First-principles data

According to hybrid DFT (HSE06), an isolated sheet of boron nitride (P6̄m2, #187) (3L) has an electron affinity χ of 0.84 eV. As measured, BN (cubic, F-43m) has an electron affinity of -0.3 eV.
At the DFT (PBEsol) level, zinc-blende gallium mononitride(110) (F4̄3m, #216) (9.6 Å thick) shows an electron affinity χ of 4.35 eV. When GaN (wurtzite, P63mc) is measured, the electron affinity is 4.1 eV (298 K).
At the HSE06@PBE level, rock-salt potassium fluoride(110) (9.4 Å thick) shows an electron affinity χ of 0.77 eV.
At the PBE+D3(BJ) level, an isolated sheet of Zn₂PI (R3m, #160) (3L) (remark: doubtful) shows an electron affinity χ of 3.45 eV.